Task: estimate the r2SCAN result for InAlBSb3 [Imm2, orthorhombic].
Answer: V/N 27 Å^3/atom

Q: What does LAK give for neutral Ge on the Se site (site 1 of 4) in KLaGeSe4 [P2_1, monoclinic] (28-atom host supercell)?
A: The total magnetic moment per cell is 2 Bohr magnetons and the largest single-site spin moment (m_max) is 0.558 Bohr magnetons.

Task: estimate the LDA result for a neutral vacancy on the Ge sublattice in Sn3GeSi2 [I-4m2, tetragonal] (30-atom supercell, elemental reference states) (remark: doubtful: it includes the strain energy of another functional's geometry).
Answer: energy of formation 2.3 eV

Task: estimate the HSE06+D3(BJ) result for Te substituting for Se in TaMoS3Se [R3m] (1 in 4) (remark: doubtful: it includes the strain energy of another functional's geometry).
Answer: substitution energy E_sub 0.7 eV

Task: estimate the PBEsol result for Gd2CuPtAl8Ge4 [C2/m, monoclinic].
Answer: magnetization M 0.9 μB per atom

Task: estimate the r²SCAN+D4 result for InAl2P2Sb [Cm, monoclinic].
Answer: calculated maximum gap around the Fermi energy 1.366 eV and calculated E_LUMO − E_HOMO 1.366 eV

Task: estimate the LDA result for HfRh2Ga [I4/mmm, tetragonal].
Answer: density of electronic states g(E) within roughly 0.4 eV on either side of the Fermi level 0.303 states/eV per atom

Q: What does PBEsol give for Al substituting for Si (site 3 of 5) in Sn3Si5Ge8 [Pm] (1 in 10)?
A: The density of electronic states g(E) within roughly 0.4 eV on either side of the Fermi level is 0.130 states/eV per atom.

Task: estimate the r²SCAN+SOC result for Li substituting for Ag (next to 2 Ag and 10 Au) in Au13Ag3 [Amm2] (1 in 6) (remark: doubtful).
Answer: density of electronic states g(E) within roughly 0.4 eV on either side of the Fermi level 0.269 states/eV per atom

Task: estimate the LDA result for the (100) surface plane of ScAlGe [P4/nmm, tetragonal] (t_film = 7.7 Å).
Answer: calculated band gap 0.0 eV

Task: estimate the r2SCAN result for a Li dopant on an Ir site in A15 Mo3Ir (site fraction 1/8).
Answer: cell parameter a 4.957 Å, average of the 12 shortest interatomic distances from the doping site 2.728 Å and change in cell volume per atom -0.632 %

Q: What does PBEsol give for a neutral Ba interstitial in Ba3NiN2O [P4/mmm] (28-atom cell) (remark: doubtful: the moment doesn't fit the electron count, so bands are partly filled on this k-mesh)?
A: The density of electronic states g(E) within roughly 0.4 eV on either side of the Fermi level is 0.382 states/eV per atom, the spin polarisation of the electronic states near the Fermi level is -24.79 %, the total magnetic moment per cell is 5.694 Bohr magnetons and the largest single-site spin moment (m_max) is 0.860 Bohr magnetons.

Q: What does r2SCAN give for a neutral Nb vacancy (next to 4 Al, 6 Nb and 4 W) in Nb5W4Al [P4/mmm] (40-atom cell, from the pure elements)?
A: The energy of formation is 2.9 eV.

Task: estimate the r2SCAN result for HfNbNiSi2 [C2/m].
Answer: density of electronic states g(E) within roughly 0.4 eV on either side of the Fermi level 0.477 states/eV per atom

Q: What does mBEEF give for a slab cut parallel to the (10-10) plane of Na3Ba3AsSb2 (thickness ≈ 7 Å, indices referred to the ordered cell)?
A: The ionisation energy is 3.1 eV.

Task: estimate the HSE12 result for a slab cut parallel to the (010) plane of magnesium telluride (MgTe) (~14 Å thick, outermost Te replaced by S).
Answer: calculated minimum direct band gap 2.957 eV

Q: What does rVV10 give for AlSI [Pmn2_1, orthorhombic]?
A: The incompressibility is 21 GPa.

Task: estimate the PBEsol result for the (100) surface plane of LaRuFeP2 [I-4m2, tetragonal] (t_film = 3.9 Å).
Answer: spin polarisation of the electronic states near the Fermi level -26.09 % and largest single-site spin moment (m_max) 1.325 Bohr magnetons

Q: What does M05 give for Li2CrF6 [P4_2/mnm, tetragonal] (remark: doubtful)?
A: The calculated maximum gap around the Fermi energy is 2.889 eV.

Q: What does PET-MAD-S 1.6 (machine-learned potential) give for the (11-20) surface of KAsF6 [R-3m] (15.0 Å film)?
A: The specific surface energy is 0.1 J/m².

Task: estimate the MACE-MPA-0 (machine-learned potential) result for YNi2Cu4 [I4/mmm, tetragonal].
Answer: Voigt–Reuss–Hill shear modulus 43.57 GPa, E_VRH 115.9 GPa, elastic stiffness c11 148.1 GPa, elastic stiffness c12 113.0 GPa, elastic stiffness c13 69.81 GPa and elastic stiffness c33 222.8 GPa

Task: estimate the PBEsol result for the (110) surface of LaZrTe3 [C2/m] (7.8 Å film).
Answer: density of electronic states g(E) within roughly 0.2 eV on either side of the Fermi level 0.622 states/eV per atom

Task: estimate the rev-vdW-DF2 result for ScBiSb2S6 [Cm, monoclinic].
Answer: mean bond length at the Bi site for 5-fold coordination 2.787 Å and mean bond length at the Sc site for 5-fold coordination 2.661 Å

Q: What does PBEsol give for Nb4BC7 [P-6m2]?
A: The density of electronic states g(E) within roughly 0.4 eV on either side of the Fermi level is 0.360 states/eV per atom and the highest phonon frequency at q = 0 for the cell used in the calculation is 1105 1/cm.